crystal; system; method; remark; result
gas-phase reaction WO2F2 + NH3 → WO2F(NH2) + HF; -; r2SCAN-D4//PBE0-D3(BJ); "not checked against measurements; the saddle lies below the separated products; the barrier from the reactants' complex may be much higher"; one-step activation enthalpy at 298 K relative to the separated reactants 28.7 kJ/mol
gas-phase reaction Rh(C5Me5)(CO)2 + H2 → RhH(CO)2 + C5Me5H; -; ωB97M-V//PBE0-D3(BJ); "not checked against measurements; the saddle lies below the separated products; oxidative addition wasn't searched"; "one-step activation enthalpy at 298 K relative to the separated reactants 164.5 kJ/mol; apparent Gibbs free energy barrier of the single step at 298 K and 1 bar, relative to infinitely separated reactants 198 kJ/mol; apparent Gibbs free energy barrier of the single step at 500 K and 1 bar, relative to infinitely separated reactants 223 kJ/mol; apparent Gibbs free energy barrier of the single step at 700 K and 1 bar, relative to infinitely separated reactants 249 kJ/mol"
gas-phase reaction MoI4 + SiH4 → MoHI3 + SiH3I; -; PBE0-D3(BJ); "not checked against measurements; oxidative addition wasn't searched"; "one-step activation enthalpy at 298 K relative to the separated reactants 71.3 kJ/mol; ΔS^‡ of the elementary step at 298 K and 1 bar, vs. separated reactants -137 J/(mol K)"
gas-phase reaction Hf(CH3O)(MeCp)2(CH3) + C6H5OH → Hf(OC6H5)(CH3O)(MeCp)(CH3) + MeCpH; "second reactant: a molecular model of a phenolic hydroxyl; surface modeled: an oxidised carbon mask, or a resist; MeCpH: 1-methylcyclopentadiene"; r2SCAN-D4//ωB97X-D3(BJ); "not checked against measurements; part of the path wasn't followed, so the barrier may be higher"; ΔH‡(298 K) relative to separated reactants on the singlet surface 35.6 kJ/mol
the gas-phase reaction Te(OEt)2 → TeH(OEt) + MeCHO; -; PBE0-D3(BJ); not checked against measurements; "ΔH‡_298K for a single step 171.7 kJ/mol; activation entropy ΔS‡ at T = 298 K and p = 1 bar for a single step 2 J/(mol K)"
gas-phase reaction HN(CH3)2 + SiH(NH2)3 → H2 + Si(NH2)3(N(CH3)2); "second reactant: a molecular model of a hydride on nitride; surface modeled: silicon nitride"; CCSD(T)//ωB97X-D3(BJ); not checked against measurements; ΔH‡(298 K) relative to separated reactants on the singlet surface 111.5 kJ/mol
gas-phase reaction MoOBr3 + NH3 → MoOBr2(NH2) + HBr; -; CCSD(T)//PBE0-D3(BJ); "not checked against measurements; the barrier from the reactants' complex may be much higher"; one-step activation enthalpy at 298 K relative to the separated reactants 47.9 kJ/mol
gas-phase reaction TiCl3(NHEt) → TiCl3(NH2) + C2H4; -; ωB97M-V//PBE0-D3(BJ); not checked against measurements; "ΔH‡_298K for a single step 299.3 kJ/mol; Δ‡G (one step, 298 K, 1 bar) 298 kJ/mol; Δ‡G (one step, 500 K, 1 bar) 297 kJ/mol; Δ‡G (one step, 700 K, 1 bar) 295 kJ/mol"